1. C12H12AgN3O3S (P-1): r²SCAN + SOC r2SCAN Eg w/ SOC 2.96 eV
2. BaAgInF6 (P312): r²SCAN + SOC r2SCAN Eg w/ SOC 2.81 eV
3. sodium hexafluoroplumbate(IV) (P4_2/mnm): r²SCAN + SOC r2SCAN Eg w/ SOC 4.24 eV
4. magnesium aluminum oxide (R3m): r²SCAN + SOC r2SCAN Eg w/ SOC 5.36 eV
5. SrYAgCl6 (P-31c): r²SCAN + SOC r2SCAN Eg w/ SOC 4.26 eV
6. KNaOsO4 (I-4): r²SCAN + SOC r2SCAN Eg w/ SOC 1.42 eV
7. Ir4Ge5 (P-4c2): r²SCAN + SOC r2SCAN Eg w/ SOC 0.20 eV
8. Sr3SnSe4 (P4/mmm): r²SCAN + SOC r2SCAN Eg w/ SOC 0.74 eV